First-principles data

Ti6Ni17Ge4Si3 (I4mm) | r2SCAN | energy of formation -0.58 eV per atom
KCuZrTeSe2 (Pnma) | r2SCAN | bulk modulus 31 GPa
Y11AgNb3ReO28 (P1) | HSE06 | calculated band gap with spin-orbit coupling 1.69 eV | density 5.69 g/cm³ | energy above competing phases 34 meV/atom
La11Se12S4 (P-4), (001) surface | r2SCAN (remark: on (001), N next to La, H to S) | energy of NH3's fragments side by side in r2SCAN 0.24 eV